r2SCAN+rVV10 gives a short-circuited Ru(0001)/Hf₀.₅Zr₀.₅O₂(111)/Ru(0001) capacitor with a polar Pca2_1 film (6 cation planes thick, ordered alloy, hcp Ru strained to fit the film, abrupt single-domain model, polarization counted from cubic fluorite, with Sc in place of all the outermost cations and 1/2 O removed for each outermost cation at its top interface, polarized toward the top interface, planes counted from the interface that the polarization points away from) (remark: not checked against measurements) an out-of-plane polar cation-anion offset in cation plane 1 of 0.16 Å, an out-of-plane polar cation-anion offset in cation plane 2 of 0.19 Å, an out-of-plane polar cation-anion offset in cation plane 3 of 0.18 Å, an out-of-plane polar cation-anion offset in cation plane 4 of 0.18 Å and an out-of-plane polar cation-anion offset in cation plane 5 of 0.18 Å.
rev-vdW-DF2 gives the reaction CHCCHCCHO* → CHCCHCCO* + H* on Rh(100) (remark: not checked against measurements) a reaction energy (each species adsorbed separately) of 0.00 eV.
DFT-r2SCAN gives a Ga atom (bonded to 5 O; 3.34 Å from the defect) at interstitial H (charge +1; as a hydroxyl; nearest metals Ga at 2.4 Å, Ga at 2.5 Å, Ga at 2.9 Å, Ga at 3.0 Å and Ga at 3.0 Å) in a-GaZnO (Ga:Zn = 5:1) (remark: such values missed their lab check; a learned potential made the glass) a quadrupole coupling C_Q of ⁷¹Ga of 4.8 MHz and a field-gradient asymmetry η of 0.65.
optB88-vdW//rev-vdW-DF2 predicts that the reaction Ir(C2H4)2(Cp)* → Ir(C2H4)2* + (Cp)* on Ir(111) precovered with 3.7 NH per nm² (surface cell area 1.61 nm²) (remark: the same calculation in rev-vdW-DF2 missed its lab check on clean surfaces' barriers; the layer has a lower arrangement that the search missed; the search may have missed a lower arrangement of the layer; a lower path, on which other bonds change too, may exist; the saddle is mainly another motion than the bond's breaking) has an activation barrier from the adsorbed reactant of 1.66 eV and an energy of the transition state relative to the gas-phase reactant of 0.56 eV.
HISS predicts that a P substitutional on Si next to a Ge substitutional on Si in β-N₄Si₃ (total magnetic moment 1 μB for q = 0 and 0 μB for q = -1, metastable configuration at q = 0) (remark: one charge is never the lowest (negative U); it has rearranged away from the named sites; such values missed their lab check) has a relaxation energy (charge 0, from the geometry of charge -1) of 2.08 eV and a relaxation energy (charge -1, from the geometry of charge 0) of 3.29 eV.
DFT-r2SCAN gives an O atom (bonded to 4 In; 3.98 Å from the defect) at interstitial H (charge -1; as a hydroxyl; nearest metals Ga at 2.3 Å, Ga at 2.6 Å, In at 2.6 Å, In at 2.9 Å and Ga at 3.1 Å) in a-InGaO (In:Ga = 1:1) (remark: not checked against measurements; a learned potential made the glass; metals trap two of the electrons, and in HSE06 such forms are almost never as stable as charge +1; includes a lasting rearrangement of the glass; without the cell's charged background, about 0.2 eV higher per unit of positive charge; with the core hole its sign may differ) an initial-state O 1s binding-energy shift (relative to its element's mean in the defect-free film) of 0.35 eV and an initial-state O 1s binding-energy shift (relative to the same atom without the defect) of 0.02 eV.
r2SCAN+rVV10 predicts that the Sn adatom on single-layer 1T-SnS₂ (remark: may depend on the cell and k-mesh) has a distance to the nearest S atom (at its lowest site) of 2.61 Å, a height above the clean surface's outermost atom (at its lowest site) of 1.66 Å, a Bader charge (at its lowest site) of 1.04 e and a magnitude of its Hirshfeld spin moment (at its lowest site) of 0.06 μB.
LAK on r2SCAN geometries gives Pmc21 MgZnO₂ doped with 1.3×10^21 cm^-3 H on O sites (3.12% substitution) (ordered alloy, periodic array of neutral dopants, site beside 2 Mg and 2 Zn, at the undoped r2SCAN lattice, site symmetry m, no spin-orbit coupling) (remark: the same calculation in HSE06 missed its lab check; another form is close in energy, and other methods may prefer it) an optical effective mass along a (undoped host with as many electrons in rigid bands) of 0.496 m_e, an optical effective mass along b (undoped host with as many electrons in rigid bands) of 0.514 m_e and an optical effective mass along c (undoped host with as many electrons in rigid bands) of 0.505 m_e.